## H6IrPbRb (F-43m, cubic)
r2SCAN+rVV10 results
remark: doubtful
hole effective mass (harmonic mean over directions): 1.389 mₑ

## F4MgSr (I41/a, tetragonal)
DFT (PBEsol) results
remark: doubtful
hole effective mass (harmonic mean over directions): 7.446 mₑ

## GeLi2O4Rb2 (C2/m, monoclinic)
TASK results
hole effective mass (harmonic mean over directions): 2.113 mₑ

## Cd2Zn2S3Se (Amm2)
mBEEF results
hole effective mass (harmonic mean over directions): 0.416 mₑ

## GaInS4Zn (I-4, tetragonal)
r2SCAN meta-GGA results
hole effective mass (harmonic mean over directions): 0.491 mₑ
maximum zone-centre phonon frequency ω_max of the modelled cell: 348.0 1/cm

## NbO4Y (Cmmm, orthorhombic)
r2SCAN meta-GGA results
hole effective mass (harmonic mean over directions): 2.252 mₑ

## Ag4Au2NaRbS4 (C2/m, monoclinic)
AM05 results
hole effective mass (harmonic mean over directions): 0.596 mₑ

## Bi2OSe2 (Cmc21)
r2SCAN meta-GGA results
hole effective mass (harmonic mean over directions): 0.661 mₑ

## CaF4Hg (P4/nmm, tetragonal), 2:2 superlattice
GLLB-SC results
remark: doubtful
hole effective mass (harmonic mean over directions): 1.459 mₑ

## H4Rb4S3Te (Cm, monoclinic)
DFT (PBEsol) results
hole effective mass (harmonic mean over directions): 3.201 mₑ
G_Hill: 8.49 GPa
E_VRH: 21.81 GPa
νH: 0.285
longitudinal sound speed in the polycrystalline material: 2.969 km/s

## CuN2S2Y3 (P-4m2, tetragonal)
LAK results
hole effective mass (harmonic mean over directions): 1.205 mₑ

## B2Br2O3Sn (P31m, trigonal)
HSE06 hybrid DFT results
remark: doubtful
hole effective mass (harmonic mean over directions): 0.633 mₑ

## Br2NaRb (R-3m, rhombohedral)
DFT (PBEsol) results
hole effective mass (harmonic mean over directions): 1.191 mₑ
G_Hill: 8.52 GPa
E_VRH: 21.91 GPa
elastic constant C11: 25.65 GPa
elastic constant C12: 10.72 GPa

## AsMg2PSr (P3m1, trigonal), 1:1 superlattice
DFT (PBEsol) results
hole effective mass (harmonic mean over directions): 0.287 mₑ
G_Hill: 39.97 GPa
E_VRH: 96.26 GPa
maximum zone-centre phonon frequency ω_max of the modelled cell: 293.5 1/cm
νH: 0.204
longitudinal sound speed in the polycrystalline material: 5.627 km/s

## As2Ga2InP (I-4m2, tetragonal)
r2SCAN+D3(BJ) results
hole effective mass (harmonic mean over directions): 0.130 mₑ

## FeRuSiZr (F-43m, cubic)
r2SCAN meta-GGA results
hole effective mass (harmonic mean over directions): 0.283 mₑ

## Rb2CaF4 (I4/mmm)
HSE06 hybrid DFT results
remark: doubtful
hole effective mass (harmonic mean over directions): 5.487 mₑ

## AgAlMnTe3 (Cm, monoclinic)
PBEsol+U results
remark: not the ground state; doubtful
hole effective mass (harmonic mean over directions): 0.207 mₑ

## Ca4PbSnTe6 (C2/m, monoclinic)
optPBE-vdW results
hole effective mass (harmonic mean over directions): 0.225 mₑ
maximum zone-centre phonon frequency ω_max of the modelled cell: 185.4 1/cm
Ca2SnTe3–Ca2PbTe3 mixing energy (Immm endmembers as reference): 0.122 meV/atom

## BiSbSeTe2 (R-3m, rhombohedral)
r2SCAN+rVV10 results
hole effective mass (harmonic mean over directions): 0.137 mₑ

## Cs2Pb2Se4Sr (C2/m, monoclinic)
r2SCAN+rVV10 results
hole effective mass (harmonic mean over directions): 0.979 mₑ

## As6Ga7Sb (I-4m2, tetragonal)
r2SCAN meta-GGA results
hole effective mass (harmonic mean over directions): 0.109 mₑ

## BaMgTe2 (Pnma, orthorhombic)
r2SCAN meta-GGA results
hole effective mass (harmonic mean over directions): 0.537 mₑ
maximum zone-centre phonon frequency ω_max of the modelled cell: 284.4 1/cm

## Ba2ClO3Sc (P4/nmm, tetragonal)
AM05 results
hole effective mass (harmonic mean over directions): 2.210 mₑ